First-principles data

## Ba4Mg(CN2)4F2 (P21/c)
DFT-r2SCAN results
atomic volume: 15.1 Å3/atom

## K2PbF4 (P2_1/c, no. 14)
DFT-r2SCAN results
atomic volume: 19.6 Å3/atom

## Sr4CuMn2O9 (P1, no. 1)
r2SCAN+U+rVV10 results
atomic volume: 12.8 Å3/atom

## BiIn3Te2 (I4/mmm)
r2SCAN+rVV10 results
atomic volume: 29.8 Å3/atom

## MnFe2Sn3 (Cmmm, no. 65)
DFT-r2SCAN results
atomic volume: 18.7 Å3/atom

## ZrNbGa (P63/mmc)
DFT-r2SCAN results
atomic volume: 18.3 Å3/atom

## CaRu2Ga3 (Cmcm, no. 63)
DFT-r2SCAN results
atomic volume: 18.0 Å3/atom

## NbNiAs (Pnma, no. 62)
DFT-r2SCAN results
atomic volume: 14.1 Å3/atom